Calculated properties

Q: What does LAK on r2SCAN geometries give for an O atom (bonded to 2 In and 2 Zn; 3.17 Å from the defect) at an O vacancy holding one H (charge +1; as H on metal; the missing O was bonded to 2 In and 2 Zn; nearest metals Zn at 1.8 Å, Zn at 1.9 Å, In at 2.2 Å, In at 2.6 Å and Ga at 3.4 Å) in amorphous In-Ga-Zn oxide (In:Ga:Zn = 2:1:2) (remark: such values missed their lab check; a learned potential made the glass)?
A: The ¹⁷O quadrupole coupling constant (C_Q) is 1.80 MHz.

Task: estimate the HSE06 on r2SCAN geometries result for a Zn atom (bonded to 4 O; 3.25 Å from the defect) at interstitial H (charge -1; as H on metal; nearest metals Zn at 1.6 Å, In at 2.0 Å, Zn at 3.2 Å, Zn at 3.3 Å and In at 3.7 Å) in low-density non-crystalline InGaZnO4 (mass density 5.53 g/cm³) (remark: such values missed their lab check; a learned potential made the glass; usually not the lowest form at this charge).
Answer: C_Q (e²qQ/h) of ⁶⁷Zn 22.9 MHz

Task: estimate the DFT (r2SCAN) result for the Σ11 (332)[1-10] symmetric tilt grain boundary in diamond-cubic C.
Answer: smallest C-C interatomic spacing 1.47 angstrom

Task: estimate the r2SCAN+rVV10//rev-vdW-DF2 result for the surface reaction CHC(ads) + O(ads) → C2(ads) + OH(ads) on Rh(111) (remark: not checked against measurements; the slab's lower magnetic state isn't used).
Answer: reaction energy at infinite separation of the adsorbed species 0.78 eV

Task: estimate the ωB97M-V/SMD//B3LYP-D4 with no outer waters result for [MoOCl2(OH)2(H2O)]- (solvent: water) (distorted octahedral geometry, doublet spin state).
Answer: min. Mo-Cl Wiberg bond order (WBO) 0.53, max. WBI(Mo–Cl) 0.54, Mo–oxo Wiberg bond index 1.88, lowest Mo–hydroxide bond order (Wiberg) 0.70, maximum Mo–OH Wiberg bond index 0.72 and Wiberg bond index for Mo–O(aqua) 0.14

Q: What does rev-vdW-DF2 give for the reaction NH2* + O* → NH* + OH* on Ir(111) (remark: this method missed its lab check)?
A: The activation energy relative to the separately adsorbed reactants is 1.08 eV.

Task: estimate the detailed balance with unit sticking on r2SCAN+rVV10//rev-vdW-DF2 result for Al(C2H5)2Cl* on Al/Rh-terminated RhAl(110) (remark: the same calculation in rev-vdW-DF2 missed its lab check on binding energies).
Answer: log10 k_des (s⁻¹) at 200 °C -2.5, log10 k_des (s⁻¹) at 300 °C 1.1 and log10 k_des (s⁻¹) at 400 °C 3.7

Task: estimate the RPBE//r2SCAN+rVV10 result for the removal of one surface atom as CuBr(g) on Cu(110) surface carrying 1.4 adsorbed bromine atoms per nm², with no termination before adsorption (surface area of 0.72 nm² per cell) (remark: not checked against measurements; an upper bound).
Answer: removal energy at the easiest site found, with any ligands taken from the surface 2.84 eV

Task: estimate the HSE06 on r2SCAN+rVV10 geometries result for a single layer of Ga2Se3 adopting an α-In2Se3-type lattice (at +4% biaxial strain, in a form with sixfold metals and the middle anion centred (AbCaB), on the polar form's lattice) (remark: not checked against measurements).
Answer: energy relative to the polar form 707.25 meV per 5-atom cell

Task: estimate the r2SCAN+rVV10 result for single Cr atom on freestanding 1H-MoTe2 monolayer with one Te vacancy in the top Te layer (at the saddle point for penetration through the sheet).
Answer: height relative to the layer mid-plane (negative below) -1.53 angstrom, Bader charge of Cr 0.53 e, Hirshfeld atomic spin moment, Cr 3.37 Bohr magnetons, spin moment of the whole cell (N↑ − N↓) 4 Bohr magnetons, minimum Cr–Te separation 2.46 angstrom and minimum Cr–Mo separation 2.60 angstrom

Task: estimate the hybrid DFT (HSE06) result for a substitutional Cl impurity at the C site (ClC) in 4H-SiC (hexagonal C site, spin moment 1 μB in charge state +2 and 0 μB in charge state +1) (remark: the spin is unsure).
Answer: configuration-coordinate difference ΔQ between the q = +2 and q = +1 equilibrium geometries 0.91 amu^½ Å and maximum displacement of any atom between the q = +2 and q = +1 geometries 0.12 angstrom

Task: estimate the transition-state theory on ωB97M-V//r2SCAN+rVV10 result for the reaction [C2H3O2]* + Mo(cht)(CO)3 → [C2H3O2]Mo(cht)(CO)2* + CO (Mo(cht)(CO)3 = tricarbonyl(cycloheptatriene)molybdenum) at a full inhibitor layer of acetic acid (bound by AcOH + NH2* → C2H3O2* + NH3; 4.3 per nm²), less one molecule per cell, on amorphous Si3N4 with 4.3 NH2 and 4.3 NH per nm² (1.16 nm² cell, gas at 10 Pa) (remark: not checked against measurements; an unconfirmed saddle; its edge-sharing tetrahedra may be unusually reactive; one patch of a glass that a learned potential made; the separated products may be too high; the slab has a lower form; with estimated vibrations).
Answer: log10(r_net / s⁻¹) per site at 150 °C, competing reactions neglected -8.4, log10(r_net / s⁻¹) per site at 250 °C, competing reactions neglected -7.1 and log10(r_net / s⁻¹) per site at 350 °C, competing reactions neglected -6.1

Q: What does optB88-vdW//rev-vdW-DF2 give for the dissociation of adsorbed N2H4 into adsorbed NH2NH and H on Mo(110) with 2.3 preadsorbed Cp ligands per nm² (in-plane cell area 1.75 nm²) (remark: the same calculation in rev-vdW-DF2 missed its lab check on clean surfaces' barriers; the barrier may be too high, as the path starts above the reactants' lowest state; the clean surface's cell may differ in width)?
A: The ΔΔE_TS (covered − clean, each vs. gas phase) is 0.44 eV.

Task: estimate the CCSD(T)//ωB97X-D3(BJ) result for the gas-phase dissociative electron attachment e⁻ + SiH(NHMe) → SiH + NHMe⁻ (remark: not checked against measurements).
Answer: thermodynamic threshold (T = 0 K) 3.89 eV

Q: What does r2SCAN+rVV10 give for Hf0.5Zr0.5O2 with the monoclinic P21/c structure, N incorporated on 3.12% of anion sites, O-site vacancies (1.56%) providing charge compensation (film constrained in plane to the (001) net of the polar phase, biaxially strained by 0%, own lowest-energy orientation, alloy modeled by one Hf16Zr16O61N2 SQS)?
A: The cell volume divided by the number of cation sites is 34.52 Å3 and the mean in-plane stress (tensile positive) is -1.0 GPa.

Q: What does rev-vdW-DF2 give for the reaction Al(CH3)(Cp)* → Al(CH3)* + (Cp)* on Al-terminated γ-TiAl(110)?
A: The d(Al–C) at the transition state for the bond being cleaved is 2.66 angstrom, the imaginary frequency of the transition state (magnitude, rigid slab) is 60 cm⁻¹, the q_ads(TS), net Bader charge is -0.63 e and the ZPE(TS) − ZPE(reactant state) is -0.02 eV.

Task: estimate the optB88-vdW//rev-vdW-DF2 result for I elimination from adsorbed cyclo[C(CH2CH3)(SiI3)CHCHCHCH] to adsorbed cyclo[C(CH2CH3)(SiI2)CHCHCHCH] plus adsorbed I on the Si-terminated CoSi2(111) surface (remark: not checked against measurements).
Answer: reaction energy at infinite separation of the adsorbed species -1.15 eV

Q: What does rev-vdW-DF2 give for the band of the Si-O stretch of O bonded to Si and two Zn (one mode per cell) at the reacting site after the step O-H* + SiMe3(NMe2) → O-SiMe3* + HNMe2 on hydroxylated w-ZnO(0001) with a bridging OH density of 5.6 nm⁻² (in-plane cell area of 1.1 nm²) (remark: the slab has an unscreened polarization field; the product may have lower forms)?
A: The average bond length for the stretching mode is 1.645 angstrom.

Task: estimate the scalar-relativistic r2SCAN result for the isolated neutral Tl–Bi diatomic system (in the lowest electronic state located).
Answer: energy of the next electron configuration found above the lowest at 0.45 Å separation 0.49 eV, energy of the next electron configuration found above the lowest at 0.5 Å separation 0.04 eV, energy of the next electron configuration found above the lowest at 0.8 Å separation 0.27 eV, energy of the next electron configuration found above the lowest at 0.9 Å separation 0.77 eV, energy of the next electron configuration found above the lowest at 1 Å separation 0.86 eV and energy of the next electron configuration found above the lowest at 2 Å separation 0.60 eV

Task: estimate the a collision-limit estimate on PBE0-D3(BJ) result for the gas-phase reaction Sn(NMe2)(OH)3 → Sn(OH)3 + NMe2 (remark: not checked against measurements).
Answer: maximum possible log10 k∞ at 200 °C, k∞ in s⁻¹ -5.8, maximum possible log10 k∞ at 300 °C, k∞ in s⁻¹ -1.4 and maximum possible log10 k∞ at 400 °C, k∞ in s⁻¹ 1.6

Task: estimate the DFT (r2SCAN) result for a Zn atom (bonded to 4 O; 2.58 Å from the defect) at interstitial H (charge +1; as a hydroxyl; nearest metals Ga at 2.4 Å, Ga at 2.5 Å, Ga at 2.5 Å, Zn at 2.6 Å and Zn at 2.7 Å) in a-Ga-Zn-O (cation ratio Ga:Zn = 1:1) (remark: such values missed their lab check; a learned potential made the glass).
Answer: C_Q (e²qQ/h) of ⁶⁷Zn 17.1 MHz and quadrupole asymmetry parameter η 0.68

Q: What does BEEF-vdW on rev-vdW-DF2 geometries give for an ordered monolayer of the thiol C4H10S (R-SH → RS* + ½ H2, R = butyl) on bare Ag(111) (3.97 molecules per nm², 2 per cell) (remark: not checked against measurements)?
A: The substrate work function before coating is 4.67 eV.

Task: estimate the r2SCAN + SOC + Boltzmann transport with a constant mean free path result for cubic SrMg in #221 (cell and coordinates from the r²SCAN meta-GGA) (remark: the same calculation in r2SCAN missed its lab check).
Answer: normal Hall coefficient at 295 K (low field, negative for n-type conduction) 1.06 ×10⁻¹⁰ m³/C

Task: estimate the RPBE + defect scattering theory result for interstitial C in TaSi2 in P6222 (remark: not checked against measurements).
Answer: isotropic average of the dilute-limit defect resistivity per at.% 52.5 μΩ cm per at.%

Q: What does optB88-vdW//r2SCAN+rVV10 give for the reaction WCl5 → WCl4* + Cl* at a full inhibitor layer of (dimethylamino)trimethylsilane (bound by SiMe3(NMe2) → SiC5H14N* + ½ H2; 2.0 per nm²), less one molecule per cell, on clean W(110) surface (A = 1.48 nm² per cell) (remark: not checked against measurements; other bonds change too)?
A: The reaction energy from the separated reactants to the adsorbed products is -6.67 eV.

Q: What does DFT (r2SCAN) give for an O atom (bonded to 1 In and 3 Zn; 2.51 Å from the defect) at an O vacancy (charge 0; the missing O was bonded to 2 In and 3 Zn; nearest metals Zn at 2.0 Å, In at 2.0 Å, Zn at 2.1 Å, In at 2.2 Å and Zn at 2.5 Å) in a-In-Zn-O (cation ratio In:Zn = 1:2) (remark: such values missed their lab check; a learned potential made the glass; it may ionize in a larger cell)?
A: The ¹⁷O quadrupole coupling constant (C_Q) is -1.62 MHz and the quadrupole asymmetry parameter η is 0.13.

Q: What does scalar-relativistic r2SCAN give for a homonuclear pair of neutral cesium atoms in isolation (lowest electronic state found, unrestricted calculation)?
A: The net number of unpaired spins at a separation of 0.8 Å is 6, the net number of unpaired spins at a separation of 0.9 Å is 4, the net number of unpaired spins at a separation of 1 Å is 2, the net number of unpaired spins at a separation of 1.1 Å is 0.00, the net number of unpaired spins at a separation of 1.2 Å is 0.00 and the net number of unpaired spins at a separation of 1.3 Å is 0.00.

Q: What does RPBE//rev-vdW-DF2 give for the reaction Ti(CH3)2Cp2(g) + 3 Al(CH3)3(g) → Al3Ti(s) + 21/5 CpH(g) + 89/10 H2(g) (remark: this method missed its lab check, putting depositions too far uphill)?
A: The ΔE_elec of reaction is 6.10 eV, the Gibbs reaction energy at 200 °C, all gases at 1 bar each is 0.41 eV, the Gibbs reaction energy at 300 °C, all gases at 1 bar each is -0.48 eV and the Gibbs reaction energy at 400 °C, all gases at 1 bar each is -1.37 eV.

Q: What does CCSD(T) with measured sublimation enthalpies and rev-vdW-DF2's formation energy of the solid give for the reaction 5 MoO2Cl2(g) + 22 SiHCl3(g) → Mo5Si3(s) + 19 SiCl4(g) + H2(g) + 10 H2O(g)?
A: The ΔH_rxn(298 K) is -14.36 eV.

Task: estimate the ωB97X-D3(BJ) result for gaseous SiH3F.
Answer: electric dipole magnitude 1.32 D

Q: What does transition-state theory on ωB97M-V//r2SCAN+rVV10 give for butylamine adsorbed on OH-terminated amorphous Al2O3 (7.2 OH nm⁻²) (A = 1.11 nm² per cell) (remark: not checked against measurements; one patch of a glass that a learned potential made; the slab has a lower form)?
A: The activation energy for molecular desorption from the Arrhenius equation at 250 °C is 1.59 eV, the common logarithm of k_des in s⁻¹ for the molecularly adsorbed species leaving intact at 150 °C is -0.7, the common logarithm of k_des in s⁻¹ for the molecularly adsorbed species leaving intact at 250 °C is 2.9, the common logarithm of k_des in s⁻¹ for the molecularly adsorbed species leaving intact at 350 °C is 5.4 and the common logarithm of k_des in s⁻¹ for the molecularly adsorbed species leaving intact at 450 °C is 7.1.

Task: estimate the DFT (r2SCAN) result for an O atom (bonded to 4 In; 2.93 Å from the defect) at interstitial H (charge -1; as a hydroxyl; nearest metals In at 2.7 Å, In at 2.8 Å, In at 2.9 Å, In at 3.0 Å and Zn at 3.1 Å) in amorphous In-Ga-Zn oxide (In:Ga:Zn = 3:1:1) (remark: such values missed their lab check; a learned potential made the glass; metals trap two of the electrons, and in HSE06 such forms are almost never as stable as charge +1; includes a lasting rearrangement of the glass).
Answer: ¹⁷O quadrupole coupling constant (C_Q) 2.57 MHz and quadrupole asymmetry parameter η 0.31